Calculated properties

Formula; Case; Method; Remark; ⁶⁷Zn quadrupolar coupling constant C_Q [MHz]; η_Q
a-In–Ga–Zn–O with cation ratio In:Ga:Zn = 1:3:6; Zn atom (bonded to 4 O at 1.96 to 2.02 Å), defect-free, quenched sample 8; r2SCAN meta-GGA; "such values missed their lab check; a learned potential made the glass"; 33.3; 0.31
amorphous InZnO_x (In/Zn = 2/1); "Zn atom (bonded to 4 O; 3.16 Å from the defect) at an O vacancy (charge +2; the missing O was bonded to 3 In and 1 Zn; nearest metals In at 2.0 Å, Zn at 2.4 Å, In at 2.5 Å, In at 2.6 Å and Zn at 3.2 Å)"; r2SCAN meta-GGA; "such values missed their lab check; a learned potential made the glass"; 20.2; 0.14